DFT results

When a Si dangling bond (backed by three Si, a centre of the Pb family) near the interface of SiO2 on Si(001) (0.9 Å into the Si from interface 1, total charge 0, reaction: Si-H + HF → Si-F + H2) is calculated with HSE (remark: one path at one site in one model; not checked against measurements), the forward reaction barrier is 1.50 eV, the reverse barrier is 2.24 eV and the EFS − EIS is -0.74 eV.